With r2SCAN+rVV10, we obtain for a regular As-As bond near the Al₂O₃/As-terminated GaAs(001) interface (1.5 Å into the GaAs from interface 2, the lower As-terminated (001) face of GaAs against Al2O3, total charge 0, reaction: among the atoms of As-As + H2, a step that breaks As-As, As-H, As-H, O-Al and Al-H and forms As-H, As-H and As-H) (remark: one path at one site in one model; not checked against measurements) a reaction energy (final less initial state) of -0.32 eV.

With r2SCAN+rVV10, we obtain for an isolated Ti adatom at a close-packed step edge of Ir(100) an energy at the step's foot relative to the terrace of -0.353 eV.

Calculations on a random atom in amorphous oxide with a metal composition of In:Ga:Zn = 3:1:1 (non-defective) with HSE06 ΔSCF on r2SCAN geometries (remark: not checked against measurements; a learned potential made the glass) yield a core-level Ga 2p binding-energy shift (relative to its element's mean in the defect-free film, mean over 16 sites) of -0.03 eV, a core-level Ga 2p binding-energy shift (relative to its element's mean in the defect-free film, lowest of 16 sites) of -0.36 eV, a core-level Ga 2p binding-energy shift (relative to its element's mean in the defect-free film, highest of 16 sites) of 0.51 eV, a scatter (1σ) of the core-level Ga 2p binding-energy shift (over 16 sites) of 0.24 eV, a core-level Ga 2p binding-energy shift (relative to its element's mean in the defect-free film, mean over the 10 sites where it's bonded to 4 O) of 0.01 eV and a core-level Ga 2p binding-energy shift (relative to its element's mean in the defect-free film, mean over the 6 sites where it's bonded to 5 O) of -0.09 eV.

Calculations on aqueous complex formation ([Cd(C₂H₇NO)(H₂O)₄]^2+ + C₂H₇NO = [Cd(C₂H₇NO)₂(H₂O)₂]^2+ + 2 H₂O) (ligand, in any protonation state: ethanolamine) with PBE0-D3(BJ)/SMD//B3LYP-D4 with no outer waters (remark: the same calculation in ωB97M-V/SMD missed its lab check; the method's mean absolute error on like measurements is 10.0 log units) yield a log10 of the binding constant at 25 °C of 6.3.

Calculations on Si-doped InGaZnO₄ (R3m, 4% of Ga sites, 4.9×10²⁰ cm⁻³) (Ga/Zn layer-separated ordering, supercell with neutral dopants, fixed undoped r2SCAN lattice, Wyckoff site symmetry 3m) with r²SCAN (remark: not checked against measurements) yield a mean nearest-neighbor distance of Si of 1.755 Å, a shortest nearest-neighbor distance of Si of 1.713 Å, a longest nearest-neighbor distance of Si of 1.835 Å, a displacement of Si from the lattice site of 0.03 Å and a mean nearest-neighbor distance of the replaced atom in the undoped host of 1.932 Å.

With DD-RSH-CAM, we obtain for a cerium dopant on a gallium site (CeGa) in monoclinic ordered Ga₀.₁₂₅Al₀.₈₇₅N (Cm) (ordered alloy) a distance from the Ce atom to its nearest neighbour, N (charge +1) of 2.14 Å, a displacement of the Ce atom from the lattice site (charge +1) of 0.05 Å, a distance from the Ce atom to its nearest neighbour, N (charge 0) of 2.23 Å and a displacement of the Ce atom from the lattice site (charge 0) of 0.02 Å.

Calculations on a manganese dopant on a gallium site complexed with a zinc dopant on a gallium site (MnGa–ZnGa) in gallium nitride (charge 0, spin 3/2, about Cs symmetry, nucleus: Mn with 4 N at 1.81 to 1.94 Å, part of the defect and with the most spin) with PBEsol on HSE06 geometries yield a net spin on the atom (in its Voronoi cell) of 2.700 electrons.

Calculations on C₂H₆ on rutile SnO₂(110) with a fluorinated surface of 4.7 terminal and 4.7 bridging F per nm² (molecular adsorbate, areal density 0.78 nm⁻²) with r2SCAN+rVV10 yield a shortest nonbonded distance from adsorbate H to surface Sn of 3.35 Å, a largest change in C-H bond length on adsorption of 0.003 Å and a largest change in C-C bond length on adsorption of 0.000 Å.